At the r2SCAN ΔSCF on r2SCAN+rVV10 geometries level, a surface O atom (bonded to 3 Ga; 1.7 Å below the surface's top heavy atom; one of 8 alike) of bare (010) β-Ga2O3 (remark: its lab check passed, but had no case like this; the surface is metastable, as it has a lower form) shows an O 1s XPS binding energy on the vacuum scale with single-line experimental calibration of 536.18 eV, an E_B(O 1s) − E_B(substrate O 1s) of -0.16 eV, an initial-state term of ΔE_B(O 1s) relative to the substrate line of -0.09 eV and a relaxation contribution to the O 1s chemical shift with respect to the substrate peak of -0.07 eV.
According to HISS, near-interfacial V_O in an amorphous Al2O3/InGaZnO4 bilayer, both layers amorphous (a-Al2O3 side, 5.1 Å from interface 2, site with 3 Al nearest neighbors) (remark: one site in one model; one charge is only metastable; includes a wider rearrangement of the stack; not converged with the cell's size; a lower structure may be missing; the same calculation in HSE06 missed its lab check) has a thermodynamic charge-state transition energy (+2/+1) measured from the valence band top of amorphous InGaZnO4 of 5.53 eV and a thermodynamic charge-state transition energy (+2/0) measured from the valence band top of amorphous InGaZnO4 of 4.66 eV.
According to LAK on r2SCAN geometries, hexagonal SiC (4H, P6₃mc) with 3.0×10²¹ Bi atoms/cm³ occupying 6.25% of the C positions (periodic supercell, dopant charge state q = 0, h site next to 4 Si, undoped r2SCAN cell parameters, site point group 3m, SOC not included) (remark: not checked against measurements; another form is close in energy, and other methods may prefer it) has a total magnetization per dopant atom of 0.54 μ_B, a local spin moment m_Bi of 0.13 μ_B and a magnetic moment on the nearest neighbors of Bi of 0.06 μ_B.
According to r2SCAN on r2SCAN+rVV10 geometries, a slab model of the monoclinic Hf0.5Zr0.5O2 (100) surface (P21/c, free-standing, 6 cation layers) (alternating Hf/Zr layers, NH substituted for O at 1 site(s) per 27 Å² cell on each side) (remark: not checked against measurements) has an E_surf (mean of both faces, relative to the crystal and free NH3 and H2O at 0 K) of 2.54 J/m2, an energy above the monoclinic bulk (space group P21/c), with NH3 and H2O referenced to the free molecules at 0 K of 723.8 meV per cation and a surface functionalization energy per O replaced by NH (from the bare film, reactant NH3, byproduct H2O, negative if downhill) of 1.199 eV.
At the r2SCAN + T-matrix and Boltzmann transport level, a Bi-for-Si substitution (BiSi) in 3C-SiC (F-43m, cubic) (defect charge +1, carrier-phonon scattering not included) (remark: this method missed its lab check on dopants that give free carriers; the defect's scattering is probably a little low; rough, as it's largely extrapolated to long waves) shows a κ_L at 300 K with 1 × 10²¹ defects/cm³ of 46.0 W/(m K).
According to r2SCAN+rVV10, the reaction AsH2* + H* → AsH* + H2(g) (elimination from an adsorbed fragment; the group's H leaves with the other site's H) at a threefold atom at the trench's edge and the dimer atom that it bears (Ga-AsH2 and As-H) on β2(2×4) reconstruction of otherwise bare GaAs(001) (surface supercell of 2.55 nm²) has a ZPVE correction to the activation barrier of -0.10 eV.
At the r2SCAN on r2SCAN+rVV10 geometries level, a C atom (bonded to 2 H, N and C) of intact adsorbed HNEtMe on pristine NiAl (110) facet (at a coverage of 1.08/nm²) (remark: the hole is probably overscreened in this small cell) shows a Bader charge on core-ionised C, counting the hole's positive charge of -0.77 e and a Bader electron gain ΔN of the adsorbate in response to core ionization (overestimates the transferred charge) of 0.33.
According to r2SCAN+rVV10, one Na atom adsorbed on free-standing monolayer h-BN with a six-atom (one-ring) hole whose 6 rim atoms are each capped by one H (remark: not checked against measurements) has a through-plane migration barrier across the sheet from the landing site of 1.12 eV.